First-principles data

r²SCAN + T-matrix and Boltzmann transport predicts that Ti on In's site in ZnInGaO4 [R3m] (ordered model, charge +1, no free-carrier scattering, averaged over directions) (remark: this method missed its lab check on dopants that give free carriers; the defect's scattering is probably a little low; the change in the bonds probably reaches beyond the atoms calculated; the real, disordered material conducts heat much less well) has a defect density threshold for 10% suppression of κ$_{ph}$ at T = 300 K of 9.4e+19 per cm³.
r²SCAN+rVV10 gives the reaction Al* + 3 F* + H2(g) → Al vacancy + AlHF2(g) + HF(g) at a top Al atom (originally bonded to 5 F) on (01$\bar{1}$2) surface of α-AlF$_3$ at its pentacoordinate site (in-plane supercell area: 1.92 nm2) (remark: this method missed its lab check on which materials etch) a total reaction energy per atom removed of 7.32 eV.
rev-vdW-DF2 gives Sn_Si in δ-Ni$_2$Si(100) (Ni termination, depth 3.1 Å) (crystal axes b, a, c in order of increasing length) (remark: this method missed its lab check on pure metals) an energy of segregation from the corresponding site 3.5 Å deep to this site (negative if favorable) of 0.07 eV.
r²SCAN gives an O atom (bonded to 2 In and 2 Ga; 3.80 Å from the defect) at an O vacancy holding two H (charge +2; as one H on metal and a hydroxyl; the missing O was bonded to 1 In and 3 Zn; nearest metals In at 2.0 Å, Zn at 2.1 Å, Zn at 2.3 Å, Zn at 2.8 Å and Zn at 3.1 Å) in a-In–Ga–Zn–O with cation ratio In:Ga:Zn = 3:1:1 (remark: such values missed their lab check; a learned potential made the glass) a ¹⁷O quadrupolar coupling constant C_Q of 3.83 MHz and a η$_Q$ of 0.22.
r²SCAN ΔSCF on r²SCAN+rVV10 geometries predicts that an O atom (in C4H10AlO4; bonded to H and O; accepting an H bond from O, donating an H bond to O) of the adsorbed product of the step O-AlMe(OiPr)* + O3 → O-Al(OiPr)(CH2-OOOH)* (earlier: AlMe2(OiPr) monomer binds at O-H and loses Me as CH4) on α-cristobalite SiO$_2$(101) surface with 4.9 single silanol groups per nm² (adsorption density 0.61 nm⁻²) (remark: its lab check passed, but had no case like this; the product may have lower forms) has an O 1s initial-state shift vs. the substrate line of 2.13 eV.
scalar-relativistic r²SCAN predicts that a pair of neutral K and Rh atoms in vacuum (putative electronic ground state) has an E$_{HOMO}$ at R = 2 Å of -2.65 eV and an E$_{HOMO}$ at R = 2.2 Å of -3.41 eV.
HSE06 on r²SCAN geometries predicts that an O atom (bonded to 2 In and 1 Ga at 1.81 to 2.08 Å) in amorphous In-Ga oxide (In:Ga = 1:5) (defect-free, quenched sample 1) (remark: such values missed their lab check; a learned potential made the glass) has a ¹⁷O quadrupolar coupling constant C_Q of 5.21 MHz.
PBE0-D3(BJ) on r²SCAN+rVV10 geometries predicts that one H2 molecule in hydrogenated amorphous silicon, with 10% H (modelled as H12Si108) (at one cell's bottleneck, in a ring of 12 Si atoms, centred 1.46 Å from the nearest atom of the undisturbed glass, closest contact H to H 1.70 Å) (remark: not checked against measurements; a learned potential made the glass; for the intact gas, which may also react with the glass) has an activation energy for permeation, from the gas phase to the top of the easiest path through the glass of 0.85 eV and an E$_{TS}$ − E$_{min}$ for diffusion (TS: highest point of the easiest path through the glass, min: lowest-energy site) of 0.94 eV.
optB88-vdW//rev-vdW-DF2 gives *SiH$_2$N(CH$_3$)$_2$ → *SiHN(CH$_3$)$_2$ + *H over Mo(321) (remark: the same calculation in rev-vdW-DF2 missed its lab check) an activation energy (E$_a$) relative to the adsorbed reactant state of 0.12 eV.
ωB97X-D3(BJ) predicts that gaseous WF2Cl (name: chlorodifluorotungsten) has a zero-point vibrational energy of 0.136 eV.
ωB97X-D3(BJ) predicts that gaseous CMe2⁻ (doublet, anion of: dimethylcarbon) has a Hirshfeld charge on the central carbon of -0.50 e, a Hirshfeld charge on each CH3 ligand of -0.25 e, a Hirshfeld spin population on the central C atom of 0.71 and a Hirshfeld spin population per CH3 ligand of 0.14.
r²SCAN-D4//ωB97X-D3(BJ) gives the gas-phase dissociative electron attachment e⁻ + InMe(NEt2) → InMe⁻ + NEt2 (remark: not checked against measurements) a thermodynamic threshold (T = 0 K) of 0.75 eV.
r²SCAN+rVV10 predicts that the etch step (*N)SiF3 + F2(g) → *NF + SiF4(g) (F2 breaking the last Si-N back bond; once the site has reacted with 2 HF) on a-Si$_3$N$_4$ slab carrying 4.3 F and 4.3 NH per nm² of surface (reaction site: Si, initial bonds to F: 1.57, 1.58 and 1.58 Å, to N: 1.67 Å, bond broken: 1.67 Å, cell area: 1.16 nm²) (remark: not checked against measurements; its edge-sharing tetrahedra may be unusually reactive; one patch of a glass that a learned potential made; one site of one small amorphous model; the surface is metastable, as it has a lower form) has an E$_{rxn}$ (non-interacting products minus non-interacting reactants) of -2.90 eV.
r²SCAN+rVV10 gives wurtzite AlN with Ca on 25% of the cation sites and Ge on 25% of the cation sites (stress-free, one quasi-random Al24Ca12Ge12N48 cell, single domain) (remark: not checked against measurements) an elastic modulus C11 of 257 GPa, an elastic modulus C12 of 122 GPa, an elastic modulus C13 of 103 GPa, an elastic modulus C33 of 252 GPa and an elastic modulus C44 of 79 GPa.
HSE06 on r²SCAN+rVV10 geometries gives antipolar o-ZrO$_2$ (Pbca) containing 6.25 cation% Si in successively filled adjacent cation layers perpendicular to [010] of the polar phase (relaxed lattice, Zr$_{30}$Si$_2$O$_{64}$ simulation cell) (remark: not checked against measurements) a computed bandgap energy (counting any defect levels) of 5.2 eV.
ωB97M-V//ωB97X-D3(BJ) gives gaseous AlMe2(CH2tBu) (name: dimethyl(neopentyl)aluminium) (remark: the ion is at best metastable) an RMS orbital radius of the additional electron in the relaxed negative ion of 2.6 Å.
r²SCAN predicts that NiSi [Pnma] (MnP-type structure, axes b < a < c, in compression along [100], other stresses relaxed) has a separation r(Ni–Ni) of the neighboring atoms pulled apart most under compression to 0% strain of 2.686 Å, a separation r(Ni–Ni) of the neighboring atoms pulled apart most under compression to 0.8% strain of 2.693 Å, a separation r(Ni–Ni) of the neighboring atoms pulled apart most under compression to 2% strain of 2.704 Å, a separation r(Ni–Ni) of the neighboring atoms pulled apart most under compression to 4% strain of 2.728 Å, a separation r(Ni–Ni) of the neighboring atoms pulled apart most under compression to 6% strain of 2.751 Å and a separation r(Ni–Ni) of the neighboring atoms pulled apart most under compression to 8% strain of 2.774 Å.
rev-vdW-DF2 gives TiCl3 adsorbed on Si-terminated C49-TiSi2(021) (axes a < c < b) (remark: the surface itself rearranges) an adsorption zero-point energy difference, adsorbed minus free state of 0.04 eV, an adsorbate net charge from Bader charge analysis of -0.45 e, a ΔΦ$_{ads}$ at an area of 1.36 nm² per adsorbate of 0.07 eV and a largest harmonic frequency of the adsorbed species of 449 cm^-1.
transition-state theory on rev-vdW-DF2//r²SCAN+rVV10 gives WF6 adsorbed on a full inhibitor layer of acetylacetone (enol) (bound by Hacac → C5H7O2* + ½ H2; 3.4 per nm²), less one molecule per cell, on pristine TiN(100) (1.78 nm² periodic slab model) (remark: not checked against measurements; it binds more strongly between the inhibitors; its electronic state is in doubt; the adsorbed precursor is ionized, so this holds only at about one per cell; with estimated vibrations) an E$_a$(molecular desorption, 400 °C) in the Arrhenius rate law of 0.87 eV, a log10 of the molecular desorption rate constant in s⁻¹ at 250 °C of 7.1, a log10 of the molecular desorption rate constant in s⁻¹ at 400 °C of 9.0 and a log10 of the molecular desorption rate constant in s⁻¹ at 550 °C of 10.1.
r²SCAN-D4/SMD//B3LYP-D4 predicts that the aqueous cleavage of the Ta-O bond of TaO(OH)2-OTaO(OH)2 (a cluster model of Ta2O5) by water (helped by NH3) (3 further explicit waters, etchant at 1 mol/L, hydrolysis) (remark: this method missed its lab check; rough, as its top isn't a saddle; the metal has fewer neighbors than in many solids, so may react far more easily than its film; the metal may hold too few waters; ωB97M-V's barriers on metals are below measured ones; forms with a further bridge, which can be much lower, were left out) has an overall free-energy barrier ΔG‡ (25 °C, largest climb from the reactants or any earlier minimum) of 58.9 kJ mol⁻¹ and a log10 of the reaction rate per bond in 1/s from the Eyring equation at 25 °C with 1 M etchant of 2.5.
ωB97M-V//r²SCAN+rVV10 gives SiH3Cl adsorbed on Si(100)-(2×1), with one H on each dimer atom (1.18 nm² cell) (remark: not checked against measurements) an energy of molecular adsorption, with negative values meaning bound of -0.34 eV.
LDA on rescaled PBEsol geometries predicts that the [010]-oriented step edge on the (100) face of cubic iridium (Ir) [Fm$\bar{3}$m, No. 225] (obtained from the unreconstructed stepped (501) surface with single-layer steps and 9.6 Å terraces) (remark: the same calculation in r2SCAN+rVV10 missed its lab check) has a step energy per repeat unit along the edge of 560 meV and a step formation energy β per unit length of 146.4 meV/Å.
ωB97M-V/SMD//B3LYP-D4 gives Al(OH)F(H$_2$O)–OAl(OH)$_2$(H$_2$O) + H$_3$O⁺(aq) (Al–O acid hydrolysis, Al$_2$O$_3$ cluster model) (with 3 extra water molecules treated explicitly, 1 mol L⁻¹ etchant, via hydrolysis) (remark: this method missed its lab check; the change with temperature is unreliable; the metal has fewer neighbors than in many solids, so may react far more easily than its film; the metal may hold too few waters; ωB97M-V's barriers on metals are below measured ones; forms with a further bridge, which can be much lower, were left out) an overall free-energy barrier ΔG‡ (80 °C, largest climb from the reactants or any earlier minimum) of 65.4 kJ mol⁻¹, a log10 of the reaction rate per bond in 1/s from the Eyring equation at 80 °C with 1 M etchant of 3.2, an overall free-energy barrier ΔG‡ (160 °C, largest climb from the reactants or any earlier minimum) of 69.3 kJ mol⁻¹ and a log10 of the reaction rate per bond in 1/s from the Eyring equation at 160 °C with 1 M etchant of 4.6.
HSE06 on r²SCAN+rVV10 geometries gives the 2H polytype of WS$_2$ (P63/mmc) with nitrogen replacing 6.25% of the sulfur (2.3×10²¹ dopant atoms per cm³) (periodically doped bulk layered solid, neutral dopants, cell held at the pristine r2SCAN+rVV10 size and shape, no spin-orbit interaction) (remark: not checked against measurements; its carriers are neither clearly free nor bound; the valence band edge is ill-defined) a shift caused by doping in the lowest of the levels split from the top of the valence band of -0.549 eV, a spectral weight w of the lowest-lying state split from the VB edge of 43 %, a doping-induced shift of the second-lowest sublevel of the split valence band edge of 1.067 eV and a spectral weight w of the second-lowest-lying state split from the VB edge of 48 %.